Calculated properties

Measurements on MgF2 (P42/mnm) find a = 4.621, c = 3.053 Å and a density of 3.148 g/cm³ (sellaite). rutile magnesium fluoride was studied in PBEsol, where its unit-cell parameter a equals 4.626 Å, its unit-cell parameter c equals 3.055 Å, its mass density equals 3.165 g/cm³, its mean nearest-neighbour distance equals 1.984 Å and its mean interatomic distance between magnesium and its 6 nearest neighbouring atoms equals 1.993 Å.

Within PBEsol, CdTe [R3m] (under +1% of biaxial strain in the (111) plane) is found to have a unit-cell parameter a of 4.621 Å and a unit-cell parameter c of 11.19 Å.

Within PBE+D3(BJ), tellurium-site iodine (ITe) (site 2 of 3) in trigonal W4Se5Te3 [P3m1] (1-in-9 replacement) is found to have a unit-cell parameter a of 3.351 Å, a unit-cell parameter c of 26.26 Å and a relative change in volume per atom of -0.160 %.

Ge substituting for Si in La3Si2 [P4/mbm] (1 in 12) was studied in r²SCAN, where its unit-cell parameter a equals 7.940 Å, its unit-cell parameter c equals 4.487 Å, its mean nearest-neighbor distance d_NN of the dopant site equals 2.524 Å and its relative change in volume per atom equals 0.160 %.

Within PBE, monoclinic YSc2AlN4 [P2/m] is found to have a unit-cell parameter a of 5.562 Å, a b lattice parameter of 3.207 Å and a unit-cell parameter c of 5.602 Å.

Within r²SCAN, vanadium-site tungsten (W_V) in monoclinic Nb4V2C3 [C2/m] (x_W = 25%) is found to have a unit-cell parameter a of 15.92 Å, a b lattice parameter of 3.068 Å, a unit-cell parameter c of 4.864 Å, a mean dopant–neighbour distance over the 3 closest atoms of 2.119 Å and a relative change in volume per atom of 0.706 %.

Within PBE+D3(BJ), monoclinic BiSbTe3 [P21/m] is found to have a unit-cell parameter a of 7.501 Å, a b lattice parameter of 4.327 Å, a unit-cell parameter c of 10.36 Å, a mass density of 7.258 g/cm³, a mean nearest-neighbour distance of 3.034 Å and a cell angle beta (conventional cell) of 103.9 deg.

Phosphorus-site tin (SnP) in rhombohedral Na4HgP2 [R-3m] (1-in-8 replacement) was studied in r²SCAN, where its unit-cell parameter a equals 5.012 Å, its unit-cell parameter c equals 25.97 Å, its mean nearest-neighbor distance d_NN of the dopant site equals 2.655 Å and its relative change in volume per atom equals 3.656 %.

As measured, MoN (P63mc) has a = 5.725, c = 5.608 Å (hexagonal, superstructure cell with doubled axes). Within r²SCAN, δ-molybdenum mononitride [P63mc] is found to have a unit-cell parameter a of 5.734 Å and a unit-cell parameter c of 5.642 Å.

In experiments on CoSi (P213), a = 4.447 Å (FeSi type (B20), X-ray diffraction) and the density is 6.5 g/cm³ (B20). Within PBEsol, B20 CoSi [P213] is found to have a unit-cell parameter a of 4.385 Å, a mass density of 6.855 g/cm³, a mean nearest-neighbour distance of 2.297 Å and a shortest nearest-neighbor distance of 2.297 Å.

Within PBEsol, In substituting for Ti (site 2 of 2) in Ti2Si3C5 [R3m] (25% In) is found to have a unit-cell parameter a of 3.173 Å, a unit-cell parameter c of 39.93 Å, a mean dopant–neighbour distance over the 4 closest atoms of 2.176 Å and a relative change in volume per atom of 2.312 %.

As measured, CdAs2 (I4122) has a = 7.95, c = 4.67 Å (powder, X-ray diffraction). Within r²SCAN, tetragonal cadmium diarsenide [I4122] is found to have a unit-cell parameter a of 8.051 Å and a unit-cell parameter c of 4.708 Å.